Calculated properties

loss of H from Rh(acac)(CO)$_2$* to give Rh(CH$_3$C(O)CHC(CH$_2$)O)(CO)$_2$* and H* on Rh(111) precovered by C$_2$H$_5$ at 5.1 per nm², 1.57 nm² cell, acac: acetylacetonate; rev-vdW-DF2 (remark: the barrier may be too high, as the path starts above the reactants' lowest state); breaking C-H bond distance at the TS 1.53 angstrom; imaginary frequency of the transition state (magnitude, rigid slab) 893 cm⁻¹; Bader charge on the adsorbate in the transition state (net) -0.71 e; E$_{ZPE}$(TS) − E$_{ZPE}$(IS) -0.16 eV
the reaction Mo(PhMe)2* → Mo(cyclo[C(CH2)CHCHCHCHCH])(PhMe)* + H* on Mo(110) precovered with 9.1 NH per nm², 1.75 nm² cell; rev-vdW-DF2 (remark: the layer has a lower arrangement that the search missed; the barrier may be too high, as the path starts above the reactants' lowest state; the layer rearranges into a higher form than its reference, and a lower one may exist); breaking C-H bond distance at the TS 1.54 angstrom; imaginary frequency of the transition state (magnitude, rigid slab) 767 cm⁻¹; Bader charge on the adsorbate in the transition state (net) -1.12 e; E$_{ZPE}$(TS) − E$_{ZPE}$(IS) -0.17 eV